crystal & symmetry & case & functional & remark & result \\
\hline
intermetallic BaAuSn3 & I4mm & indium replacing gold, 1 out of 5 & mTASK & - & density of electronic states g(E) within roughly 0.4 eV on either side of the Fermi level 0.267 states/eV per atom \\
V4CrMn & P4/mmm & neutral V vacancy (next to 1 Cr, 4 Mn and 9 V), 24-atom cell & GGA-PBEsol & - & density of electronic states g(E) within roughly 0.4 eV on either side of the Fermi level 1.095 states/eV per atom \\
intermetallic CuGa4Al & I4/mcm & - & r²SCAN & - & density of electronic states g(E) within roughly 0.4 eV on either side of the Fermi level 0.286 states/eV per atom \\
intermetallic RhPt12In3 & P4/mmm & - & GGA-PBEsol & - & density of electronic states g(E) within roughly 0.4 eV on either side of the Fermi level 0.904 states/eV per atom \\
intermetallic TiCrIr6 & P-6m2 & neutral chromium-on-iridium antisite defect (site 2 of 2), 24-atom simulation cell & GGA-PBEsol & - & density of electronic states g(E) within roughly 0.4 eV on either side of the Fermi level 0.673 states/eV per atom; spin polarization P close to the Fermi level -1.14 %; total spin moment ms of the cell 1.394 μ_B; largest atomic spin magnetic moment 1.719 μ_B \\
titanium platinum germanide (Ti2Pt9Ge) & P4/mmm & neutral titanium-on-platinum antisite defect (site 2 of 4), 24-atom simulation cell & r²SCAN & - & density of electronic states g(E) within roughly 0.4 eV on either side of the Fermi level 0.599 states/eV per atom \\
intermetallic CoNi & I41/amd & iridium replacing cobalt, 1 out of 16 & r2SCAN+rVV10 & - & density of electronic states g(E) within roughly 0.4 eV on either side of the Fermi level 0.823 states/eV per atom; spin polarization P close to the Fermi level -65.01 %; total spin moment ms of the cell 39.96 μ_B; largest atomic spin magnetic moment 1.998 μ_B \\
HfCo6Ge4Si2 & P312 & - & HSE & doubtful: the cells may differ in a second way, such as a distortion that only some of them made, so their differences needn't come from the stated change & density of electronic states g(E) within roughly 0.4 eV on either side of the Fermi level 0.309 states/eV per atom \\
PdNi2S4 & I41/amd & - & HSE & - & density of electronic states g(E) within roughly 0.4 eV on either side of the Fermi level 0.371 states/eV per atom \\
niobium oxide (Nb4O5) & P42/nmc & tungsten replacing niobium, 1 out of 16 & r²SCAN & - & density of electronic states g(E) within roughly 0.4 eV on either side of the Fermi level 0.261 states/eV per atom \\
intermetallic MgZr2Pt2 & P4/mbm & - & GGA-PBEsol & - & density of electronic states g(E) within roughly 0.4 eV on either side of the Fermi level 0.643 states/eV per atom \\
Rh4SiP & R-3m & arsenic replacing phosphorus, 1 out of 4 & OFR2 & - & density of electronic states g(E) within roughly 0.4 eV on either side of the Fermi level 0.567 states/eV per atom \\
Mg4In4Ga & Cm & - & MS-PBEl & - & density of electronic states g(E) within roughly 0.4 eV on either side of the Fermi level 0.401 states/eV per atom \\
Sn2GeSi & P63mc & Sb substituting for Sn (next to 1 Ge and 3 Sn), 1 in 16 & HSE & - & density of electronic states g(E) within roughly 0.4 eV on either side of the Fermi level 0.197 states/eV per atom \\
intermetallic Sr2CaAl9 & R-3m & neutral aluminum vacancy (site 3 of 3), 48-atom simulation cell & HISS & - & density of electronic states g(E) within roughly 0.4 eV on either side of the Fermi level 0.329 states/eV per atom \\
intermetallic Ca3Mg7Ag4 & C2/m & neutral magnesium vacancy (site 3 of 4), 42-atom simulation cell & r2SCAN-L & - & density of electronic states g(E) within roughly 0.4 eV on either side of the Fermi level 0.524 states/eV per atom \\
Zn13Al2 & R-3m & neutral Al interstitial, 30-atom cell & GGA-PBEsol & - & density of electronic states g(E) within roughly 0.4 eV on either side of the Fermi level 0.244 states/eV per atom \\
CaNiGa4 & Pmma & neutral Ca interstitial, 24-atom cell & SCAN+rVV10 & - & density of electronic states g(E) within roughly 0.4 eV on either side of the Fermi level 0.322 states/eV per atom \\
zirconium tungsten nitride (Zr3W3N4) & C2 & neutral nitrogen vacancy (site 1 of 2), 30-atom simulation cell & DFT-LDA & - & density of electronic states g(E) within roughly 0.4 eV on either side of the Fermi level 0.447 states/eV per atom \\
YTiCu6 & Pmm2 & - & DFT-LDA & - & density of electronic states g(E) within roughly 0.4 eV on either side of the Fermi level 0.589 states/eV per atom \\
Nb4AlGeC2 & P-6m2 & neutral niobium vacancy (site 2 of 2), 32-atom simulation cell & BEEF-vdW & - & density of electronic states g(E) within roughly 0.4 eV on either side of the Fermi level 0.476 states/eV per atom \\
K2TaSnO6 & Fm-3m & Sb substituting for Sn, 1 in 4 & HSE & - & density of electronic states g(E) within roughly 0.4 eV on either side of the Fermi level 0.352 states/eV per atom \\
intermetallic CaPd2Sn & P63/mmc & neutral calcium vacancy, 32-atom simulation cell & SOGGA & - & density of electronic states g(E) within roughly 0.4 eV on either side of the Fermi level 0.503 states/eV per atom \\
SiBi3S6 & Cmc21 & antimony replacing silicon, 1 out of 4 & GGA-PBEsol & - & density of electronic states g(E) within roughly 0.4 eV on either side of the Fermi level 0.136 states/eV per atom \\
A15 Mo3Ir & - & - & rMS-RPBEl & - & density of electronic states g(E) within roughly 0.4 eV on either side of the Fermi level 1.080 states/eV per atom \\
Ta4Nb2TiC7 & Cm & neutral C vacancy (site 7 of 7), 42-atom cell & HISS & - & density of electronic states g(E) within roughly 0.4 eV on either side of the Fermi level 0.276 states/eV per atom \\
intermetallic In4Au3SnBi & P3m1 & cadmium replacing indium (site 2 of 4), 1 out of 16 & r2SCAN+SOC & - & density of electronic states g(E) within roughly 0.4 eV on either side of the Fermi level 0.342 states/eV per atom \\
Ga5N4As & R3m & neutral gallium vacancy (site 5 of 5), 30-atom simulation cell & GGA-PBEsol & doubtful: it relaxed to a cell whose proportions differ from the given one's by over 8% & density of electronic states g(E) within roughly 0.4 eV on either side of the Fermi level 0.172 states/eV per atom \\
mercury indium chloride (HgInCl) & I4/mmm & zinc replacing mercury, with 10% zinc & DFT-LDA & doubtful: the k-mesh, or the interpolation on it, may be too coarse & density of electronic states g(E) within roughly 0.4 eV on either side of the Fermi level 0.162 states/eV per atom \\
Chevrel-phase KMo6S8 & - & chlorine replacing sulfur (3-fold site), 1 out of 16 & SOGGA & - & density of electronic states g(E) within roughly 0.4 eV on either side of the Fermi level 0.524 states/eV per atom \\
intermetallic Y3TaPt12 & P4/mmm & neutral yttrium vacancy (site 2 of 2), 32-atom simulation cell & HSE & - & density of electronic states g(E) within roughly 0.4 eV on either side of the Fermi level 0.483 states/eV per atom \\
Zr5NbCN5 & P4/mmm & tantalum replacing niobium, 1 out of 4 & GGA-PBEsol & - & density of electronic states g(E) within roughly 0.4 eV on either side of the Fermi level 0.292 states/eV per atom \\